Computed values

We ran r2SCAN molecular dynamics on the recoil ejection of F from the surface of reconstructed bare m-HfO2 (001), with O swapped for 2 F at 0.9 nm⁻² (outermost F atom with 2 F-Hf bonds to the surface, 8.717 eV recoil along the outward surface normal, 1.06 nm² cell, 0 K, single trajectory) (remark: the fragment may still share charge with the slab where its flight was stopped) and found that its mag. moment on the F (atomic spheres, 5.85 fs) is 0.00 μ_B, its mag. moment on the F (atomic spheres, 12.29 fs) is 0.00 μ_B, its mag. moment on the F (atomic spheres, 18.37 fs) is 0.00 μ_B, its mag. moment on the F (atomic spheres, 26.67 fs) is 0.00 μ_B, its mag. moment on the F (atomic spheres, 36.1 fs) is 0.00 μ_B and its mag. moment on the F (atomic spheres, 46.57 fs) is 0.32 μ_B.